First-principles data

LaCl<sub>2</sub>F (P6<sub>3</sub>/mmc, hexagonal)
functional: optB86b-vdW
magnetic moment per atom: 0.00 μ_B/atom

GdAgF<sub>4</sub> (I4<sub>1</sub>/amd, tetragonal)
functional: r²SCAN
remark: the magnetic order is undecided
magnetic moment per atom: 1.17 μ_B/atom

TcSI (I-4m2, tetragonal)
functional: r2SCAN+rVV10
magnetic moment per atom: 0.00 μ_B/atom

Ta<sub>3</sub>Ni<sub>2</sub>AlC (Fd-3m, cubic)
functional: r²SCAN
remark: the magnetic order is undecided
magnetic moment per atom: 0.16 μ_B/atom

Hf2CoH5 (I4cm)
functional: r²SCAN
magnetic moment per atom: 0.14 μ_B/atom

V7Ni2Sb8 (Cm)
functional: r²SCAN
magnetic moment per atom: 0.13 μ_B/atom

CsRbSe (I4/m, tetragonal)
functional: r2SCAN+rVV10
magnetic moment per atom: 0.00 μ_B/atom

BaCa<sub>3</sub>Se<sub>4</sub> (P-3m1, trigonal)
functional: r²SCAN
magnetic moment per atom: 0.00 μ_B/atom

NiMoO4(OH) (P-1)
functional: r2SCAN+U
remark: the magnetic order is undecided
magnetic moment per atom: 0.12 μ_B/atom

D019 Ti3Sn (P63/mmc)
functional: r²SCAN
magnetic moment per atom: 0.00 μ_B/atom

Ra(PF6)2 (P-3m1)
functional: r2SCAN+rVV10
magnetic moment per atom: 0.00 μ_B/atom

Cs<sub>4</sub>RbBr<sub>5</sub> (R-3m, rhombohedral)
functional: r2SCAN+rVV10
magnetic moment per atom: 0.00 μ_B/atom

K2TeO4 (Fd-3m)
functional: r²SCAN
magnetic moment per atom: 0.00 μ_B/atom

radium oxide (Fm-3m, cubic)
functional: r²SCAN
magnetic moment per atom: 0.00 μ_B/atom

Ba<sub>2</sub>VSb<sub>2</sub> (Ibam, orthorhombic)
functional: r2SCAN+rVV10
magnetic moment per atom: 0.60 μ_B/atom

HfInB (P-3m1, trigonal)
functional: r²SCAN
magnetic moment per atom: 0.00 μ_B/atom

MnFeP<sub>2</sub>O<sub>7</sub> (Pc, monoclinic)
functional: r2SCAN+U
magnetic moment per atom: 0.00 μ_B/atom

manganese(II,III) oxide (Cmmm, orthorhombic)
functional: r²SCAN
magnetic moment per atom: 0.79 μ_B/atom
measured: Mn3O4 (body-centred tetragonal, I41/amd): saturation moment per atom = 0.264 μB

AcThO<sub>2</sub>N (P3m1, trigonal)
functional: r²SCAN
magnetic moment per atom: 0.00 μ_B/atom

Eu<sub>2</sub>BS<sub>3</sub>Br (Cc, monoclinic)
functional: r2SCAN+rVV10
magnetic moment per atom: 2.00 μ_B/atom

RbRhHg<sub>3</sub> (P6<sub>3</sub>/mmc, hexagonal)
functional: r2SCAN+rVV10
magnetic moment per atom: 0.00 μ_B/atom

potassium ferrite (R32, rhombohedral)
functional: r2SCAN+U
magnetic moment per atom: 0.00 μ_B/atom

HfTa<sub>2</sub>O<sub>7</sub> (C2/c, monoclinic)
functional: GGA-PBE
magnetic moment per atom: 0.00 μ_B/atom

BaMgO<sub>2</sub> (I-42d, tetragonal)
functional: HSEsol
magnetic moment per atom: 0.00 μ_B/atom